DFT results

We ran r²SCAN+U on Ca<sub>2</sub>Mo<sub>3</sub>O<sub>8</sub> (P-1, triclinic) and found that its conduction-band effective mass is 19.00 m_e.
When KNdW<sub>2</sub>O<sub>8</sub> (C2/m, monoclinic) is calculated with DFT-HSE06 (remark: 4f levels left out), the calculated lowest direct bandgap is 5.19 eV, the calculated energy gap including spin-orbit interaction is 5.11 eV and the calculated minimum vertical band gap in the presence of SOC is 5.12 eV.
We ran DFT-r2SCAN on CrAsS (Pca2<sub>1</sub>, orthorhombic) and found that its volume per atom is 17.5 Å³ per atom.
When PbPu<sub>2</sub>O<sub>6</sub> (C2/m, monoclinic) is calculated with DFT-r2SCAN, the hole effective mass along the b axis is 7.8 m_e and the hole mass 12° off the ab-plane normal is 9.8 m_e.